First-principles data

Crystal & Symmetry & System & Method & Remark & Result \\
\hline
B$_{2}$IrNb$_{2}$ & Immm & 193Ir Mössbauer spectrum & DFT (r2SCAN) & - & isomer shift against Ir metal (Ir) 1.04 mm/s \\
AgLiO$_{2}$ & P4$_{2}$/mmc & - & DFT (r2SCAN) & - & field gradient Vzz (Li) -0.078 ×10²¹ V/m²; field gradient's asymmetry (Li) 0.00; quadrupole coupling size (Li) 0.075 MHz; highest NQR line (Li) 0.038 MHz; field gradient Vzz (Ag) 7.38 ×10²¹ V/m²; field gradient's asymmetry (Ag) 0.13 \\
BRu$_{6}$W$_{2}$ & Fm$\bar{3}$m & - & DFT (r2SCAN) & - & states at the Fermi level per eV per atom of its element (W 5d) 0.26; states at the Fermi level per eV per atom of its element (Ru 4d) 0.43; states at the Fermi level per eV per atom of its element (B 2p) 0.066 \\
Ba3MgPt2O9 & P63/mmc & - & DFT (r2SCAN) & - & sizes of spin moments (with spin-orbit coupling, Pt) 0.00 μB; sizes of spin moments (with spin-orbit coupling, O) 0.00 μB; net spin moment (with spin-orbit coupling) 0.00 μB per formula unit \\
LiIn2CrBr6 & P21/c & - & r²SCAN+U+rVV10 & - & formation energy -1.01 eV per atom \\
FeNiPt & Cm & - & DFT (r2SCAN) & - & sizes of spin moments (with spin-orbit coupling, Fe) 3.22 μB; sizes of spin moments (with spin-orbit coupling, Ni) 0.84 μB; sizes of spin moments (with spin-orbit coupling, Pt) 0.39 μB; net spin moment (with spin-orbit coupling) 4.27 μB per formula unit \\
Br$_{6}$MgMnPb & P$\bar{3}$1c & - & r²SCAN+U+rVV10 & - & hole mass (in the ab plane) 1.8 m_e; hole mass (along c) 2.6 m_e \\
FeHfV & Imma & - & DFT (r2SCAN) & - & states at the Fermi level per eV per atom of its element (Hf 5d) 0.52; states at the Fermi level per eV per atom of its element (V 3d) 0.65; states at the Fermi level per eV per atom of its element (Fe 3d) 0.44 \\
SrPd5Ag7 & Imm2 & - & DFT (r2SCAN) & - & electrons per atom (filled shells, Pd 4d) 9.5; band centre from the Fermi level (filled shells, Pd 4d) -2.33 eV; electrons per atom (filled shells, Ag 4d) 9.9; band centre from the Fermi level (filled shells, Ag 4d) -4.54 eV \\
Ca$_{2}$Ge$_{3}$Pt$_{4}$Si & P$\bar{4}$m2 & - & DFT (r2SCAN) & elastically unstable & elastic constant (C11) 169 GPa; elastic constant (C12) 70.5 GPa; elastic constant (C13) 115 GPa; elastic constant (C33) 190 GPa; elastic constant (C44) 41.1 GPa; elastic constant (C66) -5.7 GPa \\
AsCl$_{6}$CsRb$_{2}$ & P2$_{1}$/c & - & r²SCAN+rVV10 & - & electrons per atom (filled shells, Cs 5p) 6.0; band centre from the valence band top (filled shells, Cs 5p) -6.93 eV; electrons per atom (filled shells, Rb 4p) 6.0; band centre from the valence band top (filled shells, Rb 4p) -9.25 eV; electrons per atom (filled shells, As 4s) 2.0; band centre from the valence band top (filled shells, As 4s) -8.85 eV \\
Cl$_{12}$Ga$_{2}$Pb$_{5}$ & C2/m & - & r²SCAN+rVV10 & - & volume 27.9 Å³ per atom \\
Al$_{3}$Ge$_{4}$Nd$_{2}$ & Cmce & - & DFT (r2SCAN) & - & bulk modulus 78 GPa \\
NbNi$_{3}$Si$_{2}$ & C2/m & - & DFT (r2SCAN) & - & interband ε2 (0.5 eV) 67; interband ε2 (0.75 eV) 43; interband ε2 (1 eV) 33; interband ε2 (1.25 eV) 26; interband ε2 (1.5 eV) 23; interband ε2 (2 eV) 20 \\
LaScAu2 & P4/mmm & - & DFT (r2SCAN) & - & calculated band gap with spin-orbit coupling 0.00 eV \\
Ba$_{2}$NbOS$_{3}$ & Immm & - & DFT (r2SCAN) & - & volume 23.3 Å³ per atom \\
C11H8N2S & P21 & - & r²SCAN+rVV10 shifted to the HSE06 gap & - & refractive index at long wavelengths 1.90; electronic permittivity 3.61; refractive index at 589 nm 1.98; birefringence at long wavelengths 0.398; birefringence at 589 nm 0.474; Abbe number 15 \\
BiO$_{4}$Ru & Pc & - & DFT (r2SCAN) & - & energy above hull 67 meV/atom; cohesive energy 4.45 eV/atom; density 8.20 g/cm³; formation energy with spin-orbit coupling -1.044 eV/atom \\
Al$_{3}$C$_{3}$Tm & P6$_{3}$/mmc & - & DFT (r2SCAN) & - & electron mass (in the ab plane) 0.26 m_e; electron mass (along c) 0.60 m_e \\
NiPdY$_{2}$ & Pmn2$_{1}$ & - & DFT (r2SCAN) & - & electrons per atom (filled shells, Y 4d) 2.0; band centre from the Fermi level (filled shells, Y 4d) -2.08 eV; electrons per atom (filled shells, Ni 3d) 8.9; band centre from the Fermi level (filled shells, Ni 3d) -1.60 eV; electrons per atom (filled shells, Pd 4d) 9.3; band centre from the Fermi level (filled shells, Pd 4d) -3.66 eV \\
Li2HfTiPt2In2 & P-4m2 & - & DFT (r2SCAN) & - & electrons per atom (filled shells, Hf 5d) 3.1; band centre from the valence band top (filled shells, Hf 5d) -2.16 eV; electrons per atom (filled shells, Ti 3d) 2.9; band centre from the valence band top (filled shells, Ti 3d) -1.38 eV; electrons per atom (filled shells, Pt 5d) 8.9; band centre from the valence band top (filled shells, Pt 5d) -3.66 eV \\
SrNi4Bi12 & Im-3 & - & r²SCAN+rVV10 & - & interband ε2 (3 eV) 19; interband ε2 (5 eV) 4.9 \\
In$_{5}$RuZr & P4/mmm & - & DFT (r2SCAN) & - & permittivity at 633 nm (ε1) 5.3; permittivity at 633 nm (ε2) 17 \\
C15H15BF4N2 & P21 & - & r²SCAN+rVV10 & - & electron mass (along b) 4.0 m_e; electron mass (along a) 4.6 m_e \\
Cl$_{4}$CoNaTl & P2$_{1}$/m & - & r²SCAN+U+rVV10 & - & mean electron effective mass 23.00 electron masses \\
C$_{12}$H$_{5}$Cl$_{2}$N$_{5}$O$_{7}$ & P$\bar{1}$ & - & r²SCAN+rVV10 & - & energy above hull 626 meV/atom; cohesive energy 4.89 eV/atom; density 1.94 g/cm³ \\
Ca$_{6}$PdRh$_{2}$ & Immm & - & DFT (r2SCAN) & - & nearest neighbours (Rh–Rh) 2.62 Å; nearest neighbours (Ca–Rh) 2.84 Å; nearest neighbours (Rh–Pd) 2.99 Å; nearest neighbours (Ca–Pd) 3.15 Å \\
C$_{15}$H$_{14}$O$_{4}$ & P$\bar{1}$ & - & r²SCAN+rVV10 shifted to the HSE06 gap & - & refractive index at long wavelengths 1.77; electronic permittivity 3.15; refractive index at 589 nm 1.83; birefringence at long wavelengths 0.273; birefringence at 589 nm 0.323; Abbe number 17 \\
As$_{3}$SSc$_{4}$ & Cmmm & - & DFT (r2SCAN) & - & interband ε2 (0.5 eV) 2.3; interband ε2 (0.75 eV) 1.3; interband ε2 (1 eV) 3.0; interband ε2 (1.25 eV) 5.7; interband ε2 (1.5 eV) 7.3; interband ε2 (2 eV) 8.7 \\
RbICl6 & C2/c & - & r²SCAN+rVV10 & - & mean electron effective mass 2.10 electron masses \\
Au$_{3}$Br$_{4}$Cs$_{8}$F & R$\bar{3}$m & - & r²SCAN+rVV10 & - & volume 43.6 Å³ per atom \\
NH$_{4}$AlF$_{4}$ (ammonium tetrafluoroaluminate) & P4$_{2}$/mbc & - & r²SCAN+rVV10 & - & electrons per atom (filled shells, N 2p) 4.2; band centre from the valence band top (filled shells, N 2p) -5.27 eV; electrons per atom (filled shells, H 1s) 0.5; band centre from the valence band top (filled shells, H 1s) -5.35 eV; electrons per atom (filled shells, Al 3p) 0.5; band centre from the valence band top (filled shells, Al 3p) -3.46 eV \\